DFT results

Formula; Space group; Case; Theory; Remark; Result
the gas-phase dissociative ionization e⁻ + Rh(CO)(NH3) → Rh(CO) + NH3⁺ + 2 e⁻; -; -; r²SCAN-D4//ωB97X-D3(BJ); not checked against measurements; thermochemical onset at 0 K 11.36 eV
amorphous SiO2 with 4.1 OH/nm²; -; "band of the Si-O stretch of OH bonded to Si (mixed with the motion of the slab's own bonds; the lower in wavenumber of 2 such; one mode per cell) at the reacting site before the step O-H* + SiPh(OMe)3 → O-SiPh(OMe)2* + MeOH, 1.5 nm² cell"; r²SCAN+rVV10; "not checked against measurements; one small patch, and a learned potential made the glass; less sure, as it couples to atoms that were held"; surface-normal component of the infrared intensity per cell 10 km/mol
reaction Ru(tmm)* → Ru(CH2C(CH)CH2)* + H* on Ru(10-11); -; tmm: trimethylenemethane; optB88-vdW//rev-vdW-DF2; this method puts whole depositions too far uphill; ΔrE for separately adsorbed species -0.16 eV
hydrogen-passivated Si(100)-2×1 surface with one hydrogen atom on each dimer atom; -; "etch step (*Si)2(*SiH)SiF + HF(g) → (*Si)(*SiH)SiF2 + *SiH (HF breaking the Si-Si back bond; biaxially strained by -2%), 1.14 nm² cell"; RPBE//r²SCAN+rVV10; not checked against measurements; "binding energy of the reactant to the surface (negative if bound) -0.04 eV; ΔE_rxn from isolated reactants to product -0.28 eV"
acid dissociation [Ge(C3H3O4)(OH)3(H2O)] ⇌ [Ge(C3H2O4)(OH)3(H2O)]⁻ + H⁺ in water; -; ligand, in any protonation state: malonate; PBE0-D3(BJ)/SMD//B3LYP-D4 with 12 explicit outer waters; "the same calculation in ωB97M-V/SMD missed its lab check; the method's mean absolute error on like measurements is 2.2 log units"; dissociation constant (pKa, 25 °C) 1.9
H–Ge(111) (one Ge–H bond per surface Ge); -; band of the bend of GeH bonded to three Ge (2 modes per cell) at the reacting site before the step Ge-H* + HfCl4 → Ge-HfCl3* + HCl, 1.2 nm² cell; r²SCAN+rVV10; -; "intensity-weighted ⟨ν̃_harm⟩ 562 1/cm; harmonic freq. (deuterated, H → D) 401 1/cm"
hexagonal aluminum nitride; No. 186; In substituting for Al at a c-type threading screw dislocation (TSD), Burgers vector [0001], line along [0001], lowest core structure found, one defect per 10.0 Å of line; DFT (r2SCAN); -; "shortest interatomic distance from In in the bulk crystal (charge state 0) 2.09 Å; net charge on the indium atom from Löwdin population analysis, for the bulk defect with total charge 0 0.98 e; defect-induced volume change upon relaxation in the bulk, charge 0 8.9 Å³"
adsorbate-free W (110) facet; -; "surface W atom (bonded to 10 W, and to N and F of the adsorbate; 0.1 Å above the adsorbate-free surface's top heavy atom; one of 2 alike) beside reacted NF3 (split into N (on W) and 3 × F (on W)), coverage 0.88 per nm²"; PBEsol ΔSCF on r²SCAN+rVV10 geometries; "its lab check passed, but had no case like this; other products may be lower"; "W 4f7/2 core-level binding energy relative to EF (calibrated against one experimental peak) 31.49 eV; tungsten 4f7/2 core-electron binding energy shift (ΔCEBE) from the same level in the substrate 0.09 eV"